{"formula": "LaTiAg6", "sg": "Pmm2", "xc": "r2SCAN", "net moment [μB/atom]": 0.00}
{"formula": "AlRhO3", "sg": "R-3", "xc": "r2SCAN", "density [g/cm³]": 6.14, "cohesive energy [eV/atom]": 5.53}